When Mg<sub>4</sub>SSe<sub>3</sub> (Pmmm) is calculated with DFT (r2SCAN), the E<sub>f</sub> is -1.51 eV per atom.
When WPtPbO<sub>6</sub> (P312) is calculated with DFT-PBEsol, the E<sub>f</sub> is -1.44 eV per atom.
When Al<sub>5</sub>Ta<sub>3</sub> (Cmmm) is calculated with DFT (LDA) (remark: doubtful: it includes the strain energy of another functional's geometry), the E<sub>f</sub> is -0.21 eV per atom.
When Al<sub>2</sub>ZnCa (R-3m) is calculated with hybrid DFT (HSE06), the E<sub>f</sub> is -0.14 eV per atom.
When Pb2Zn3S2Te3 (R3m) is calculated with DFT (r2SCAN), the E<sub>f</sub> is -0.50 eV per atom.
When Mo2Al (I4/mcm) is calculated with hybrid DFT (HSE06), the E<sub>f</sub> is 0.09 eV per atom.
We ran DFT (r2SCAN) on ZrHf<sub>2</sub>GeO<sub>8</sub> (I-4) and found that its E<sub>f</sub> is -3.29 eV per atom.
We ran DFT-PBEsol on α-AlNaO<sub>2</sub> and found that its E<sub>f</sub> is -2.61 eV per atom. When AlNaO2 (Pna21) is measured, the formation enthalpy is -273 kcal/mol (298 K).
When MoRuSi<sub>4</sub>C<sub>6</sub> (P3m1) is calculated with PET-OMat-S (machine-learned potential), the E<sub>f</sub> is 0.12 eV per atom.
We ran r²SCAN+SOC on Al<sub>3</sub>InP<sub>2</sub>SbAs (Amm2) and found that its E<sub>f</sub> is -0.45 eV per atom.
We ran PET-MAD-S 1.6 (machine-learned potential) on In2Sn2IBr5 (Cm) and found that its E<sub>f</sub> is -0.86 eV per atom.
When TaWAu8 (Cmmm) is calculated with vdW-DF-cx (remark: doubtful: it includes the strain energy of another functional's geometry), the E<sub>f</sub> is 0.03 eV per atom.
When Bi<sub>2</sub>In<sub>2</sub>CoAg (F222) is calculated with hybrid DFT (HSE06) (remark: doubtful: it relaxed to a cell whose proportions differ from the given one's by over 8%), the E<sub>f</sub> is 0.07 eV per atom.
We ran DFT (LDA) on CaZnAgGa (F-43m) and found that its E<sub>f</sub> is -0.22 eV per atom.
We ran DFT-PBEsol on Pt<sub>4</sub>Ru<sub>2</sub>ScZr<sub>5</sub> (I4mm) and found that its E<sub>f</sub> is -0.86 eV per atom.
We ran r²SCAN+SOC on SnZnMg (F-43m) and found that its E<sub>f</sub> is -0.12 eV per atom.
We ran PBEsol+D3 on Na<sub>3</sub>Cs<sub>2</sub>H<sub>5</sub> (C2/m) (remark: doubtful: it includes the strain energy of another functional's geometry) and found that its E<sub>f</sub> is -0.21 eV per atom.
When InGa3SbAs3 (Pm) is calculated with SevenNet-0 (machine-learned potential), the E<sub>f</sub> is -0.25 eV per atom.
When Al<sub>2</sub>CdSe<sub>4</sub> (Cccm) is calculated with DFT (r2SCAN), the E<sub>f</sub> is -0.81 eV per atom.
We ran RPA@r²SCAN on CdMg<sub>3</sub>B<sub>8</sub> (P6/mmm) and found that its E<sub>f</sub> is -0.01 eV per atom.
When Sn<sub>2</sub>GaMgBa (I-4m2) is calculated with optB88-vdW (remark: doubtful: it includes the strain energy of another functional's geometry), the E<sub>f</sub> is -0.41 eV per atom.
We ran DFT (r2SCAN) on HfTiW4 (F-43m) and found that its E<sub>f</sub> is -0.06 eV per atom.
When Pb<sub>2</sub>Ag<sub>2</sub>BrCl<sub>5</sub> (Cm) is calculated with PET-MAD-S 1.6 (machine-learned potential), the E<sub>f</sub> is -1.03 eV per atom.
When Rb<sub>4</sub>TeSe (P4/mmm) is calculated with DFT (r2SCAN), the E<sub>f</sub> is -1.23 eV per atom.
When AuCsTe<sub>2</sub>Se (C2/c) is calculated with vdW-DF-cx (remark: doubtful: it includes the strain energy of another functional's geometry), the E<sub>f</sub> is -0.40 eV per atom.
We ran MS-B86bl on Ga<sub>2</sub>In<sub>2</sub>S<sub>3</sub>Se (Cm) (remark: doubtful: it includes the strain energy of another functional's geometry) and found that its E<sub>f</sub> is -0.50 eV per atom.
When NiGaLa<sub>2</sub>B<sub>2</sub>N<sub>2</sub> (P-4m2) is calculated with DFT (r2SCAN), the E<sub>f</sub> is -1.00 eV per atom.
When InGaPBi (P3m1) is calculated with AM05, the E<sub>f</sub> is -0.06 eV per atom.
When MoNb<sub>2</sub>ZrS<sub>8</sub> (P3m1) is calculated with DFT (LDA) (remark: doubtful), the E<sub>f</sub> is -1.22 eV per atom.
When Cd<sub>5</sub>S<sub>2</sub>Se<sub>3</sub> (I-4m2) is calculated with DFT-PBEsol, the E<sub>f</sub> is -0.59 eV per atom.
When Al<sub>4</sub>GaN<sub>2</sub>Sb<sub>3</sub> (I-4m2) is calculated with hybrid DFT (HSE06) (remark: doubtful: it relaxed to a cell whose proportions differ from the given one's by over 8%), the E<sub>f</sub> is -0.17 eV per atom.
We ran r²SCAN+D3(BJ)-ATM on ZrSc<sub>2</sub>MgO<sub>6</sub> (R3) (remark: doubtful: it includes the strain energy of another functional's geometry) and found that its E<sub>f</sub> is -3.63 eV per atom.